Calculated properties

| formula | symmetry | case | method | remark | result |
|---|---|---|---|---|---|
| 4Hb-TaSe₂ | - | substitutional scandium on the tantalum site (site 1 of 2), substitution level 1/16 | r2SCAN meta-GGA | doubtful: it includes the strain energy of another functional's geometry | substitution energy -2.26 eV |
| CaZnAl | C2/m | neutral interstitial oxygen, 36-site supercell, all Δμ = 0 relative to the elemental phases | vdW-DF2 | doubtful: it includes the strain energy of another functional's geometry | defect formation energy -4.50 eV |
| MgHg₂Se₃(100) slab | Imm2 | film thickness 6.5 Å | DFT-LDA | - | electron affinity 4.44 eV |
| TiVZn₄(110) slab | P4/mmm | film thickness 5.8 Å | HSE06 hybrid DFT | - | theoretical band gap 0.00 eV |